Calculated properties

Cl₃HgK (space group Pm-3m)
functional: DFT-PBEsol
bulk modulus: 34 GPa

Pt2Mo-type Ni₂V
functional: DFT (r2SCAN)
largest Ni–ligand distance in the first coordination shell: 2.535 angstrom

O₈Pb₂Zr₃ (space group C2/m)
functional: DFT-PBEsol
calculated smallest direct gap: 3.206 eV

Al₂Au₂Ba (space group P4/nmm)
functional: DFT (r2SCAN)
lattice parameter along the a axis: 4.617 angstrom
lattice parameter c: 10.63 angstrom
mass per unit volume: 8.572 g/cc
mean nearest-neighbour distance: 2.822 angstrom
shortest bond length from Au to its first coordination sphere: 2.636 angstrom
largest Au–ligand distance in the first coordination shell: 2.721 angstrom